First-principles data

PBE gives monoclinic YAl3O6 (yttrium aluminum oxide) [C2/m] (+1.5% biaxial strain in the (001) plane) a longest distance from Y to its first shell of neighbours of 2.384 Å and a strain normal to the (001) plane of -1.013 %.

SevenNet-0 (machine-learned potential) gives hexagonal Ba2Ag2PSb [P-6m2] an elastic constant C44 of 16.73 GPa.

PBE predicts that orthorhombic Cs3CoGe4 (cesium cobalt germanide) [Pmmn] has a volume of 36 Å³ per atom.

PET-OMat-S (machine-learned potential) predicts that GeSi5N8 [I-4] has a lowest optical phonon at the zone centre (negative if imaginary) of 224.6 cm⁻¹.

vdW-DF2 gives trigonal MgAl2SnO6 (magnesium aluminum tin oxide) [P-3m1] (-3% biaxial strain in the (0001) plane, other dimensions held) an energy relative to the unstrained cell of 23.94 meV/atom and a mean in-plane stress, positive in tension of -11.23 GPa.

PBEsol predicts that tetragonal InGa2P3 (indium gallium phosphide) [I-4m2] (-1.2% uniaxial strain along [100]) has a volume of 22 Å³ per atom.

PET-OMat-S (machine-learned potential) gives Li2VTe2 [P-4m2] a volume of 27 Å³ per atom.

PET-OMAD-S+D3(BJ) (machine-learned potential) gives trigonal Cu2InAlO4 (copper indium aluminum oxide) [P-3m1] (-1% biaxial strain in the (10-10) plane) (remark: without LO-TO splitting) a top optical phonon of 783 cm⁻¹.

r2SCAN gives trigonal CoNiTe2 (cobalt nickel telluride) [P-3m1] (+2% uniaxial strain along [0001]) a lowest optical phonon at the zone centre (negative if imaginary) of 92.07 cm⁻¹.

PBE gives hexagonal intermetallic HfLu [P-6m2] a volume of 25 Å³ per atom.

PBE predicts that orthorhombic Sn2SiGeO8 [Immm] has a transverse speed of sound in a polycrystal of 4.230 km/s and an elastic Debye temperature of 636.7 K.

HSE06@PBE predicts that cubic ordered Sn0.125Si0.875 [P-43m] (+1% uniaxial strain along [110]) has a theoretical smallest direct gap of 0.684 eV.